Simulation summary

r²SCAN+rVV10 with HSE06 band edges gives the tetragonal AlInP2 (100) [zincblende (110)]/cubic BeSe (100) interface an Ev(film) - Ev(substrate) of 0.952 eV and an Ec(film) - Ec(substrate) of -0.197 eV.